RuRh (space group P4/mmm, No. 123) was studied in DFT (PBEsol) (remark: doubtful), where its energy of mixing from Ru and Rh in the Fm-3m structure equals -6.499 meV/atom.